Computed values

We ran r²SCAN+D3(BJ)-ATM on KAs2 [C2/m] and found that its mean electron effective mass is 0.19 m_e. When Ra4Mg4SbP3H4 [P3m1] is calculated with r²SCAN+rVV10, the mean electron effective mass is 0.41 m_e. When CaSbO4 [P-1] is calculated with TASK, the mean electron effective mass is 1.37 m_e. We ran rVV10 on CuSe2Cl [P21/c] and found that its mean electron effective mass is 0.78 m_e. When Sr2YSbO6 [R-3] is calculated with vdW-DF2, the mean electron effective mass is 0.44 m_e. When Sr5N2Se2 [C2/m] is calculated with PBEsol, the mean electron effective mass is 0.23 m_e. When Ag2Cr2SbS6 [C2/m] is calculated with PBEsol, the mean electron effective mass is 0.40 m_e. We ran r2SCAN on ordered ZnLuAl0.5Ga0.5SeTe3 [P1] and found that its mean electron effective mass is 0.40 m_e. When ZrRhAs [F-43m] is calculated with HLE17 (remark: doubtful), the mean electron effective mass is 2.61 m_e. When In4RbI5 [I4/m] is calculated with TASK, the mean electron effective mass is 0.45 m_e. We ran r²SCAN+D3(BJ) on a 2D sheet of ScOBr [Pmmn] (layer count 2) and found that its mean electron effective mass is 1.11 m_e. We ran r2SCAN on BiAuRb2Cs3Sb [R3m] and found that its mean electron effective mass is 0.20 m_e. When PtSeO3 [P21/m] is calculated with mBEEF, the mean electron effective mass is 1.57 m_e. When ordered MoS1.2Se0.8 [Cm] is calculated with r²SCAN+D3(BJ)-ATM (remark: doubtful), the mean electron effective mass is 0.67 m_e. We ran HLE17 on KSeO4 [P-1] and found that its mean electron effective mass is 2.58 m_e. When ordered FeSbSe0.75S0.25 [P1] is calculated with PBEsol, the mean electron effective mass is 0.86 m_e.